* Nb6O in C2/m: PBEsol electronic density of states near the Fermi level (within about 0.4 eV) 0.696 states/eV per atom
* anti-ThCr2Si2-type La2BiO2, point defect V(O)×, 25-atom cell: PBEsol electronic density of states near the Fermi level (within about 0.4 eV) 0.300 states/eV per atom
* Co3PtPd in R3m, point defect Pd(Pt)×, 35-atom cell: r2SCAN+rVV10 electronic density of states near the Fermi level (within about 0.4 eV) 0.893 states/eV per atom, degree of spin polarisation around E_F -67.45 %, total spin magnetic moment of the cell 44.47 μB, largest atomic spin magnetic moment 2.118 μB
* Ti2Ta2Ru3Cu in R3m, point defect Ta(Ru)× (site 2 of 3), 32-atom cell: PBEsol electronic density of states near the Fermi level (within about 0.4 eV) 0.631 states/eV per atom
* Sr2TiRuO6 in Fm-3m, neutral Sr vacancy, 40-atom cell: LDA electronic density of states near the Fermi level (within about 0.4 eV) 0.488 states/eV per atom, degree of spin polarisation around E_F -1.98 %, total spin magnetic moment of the cell 3.261 μB, largest atomic spin magnetic moment 0.504 μB
* Sc4AlN3 in P63/mmc: r2SCAN+rVV10 electronic density of states near the Fermi level (within about 0.4 eV) 0.234 states/eV per atom
* YCuAl2 in C2/m, neutral O interstitial, 36-atom cell: HSE06 electronic density of states near the Fermi level (within about 0.4 eV) 0.377 states/eV per atom
* Ta4MoS3Se7 in R3m: r2SCAN+D3(BJ) electronic density of states near the Fermi level (within about 0.4 eV) 0.522 states/eV per atom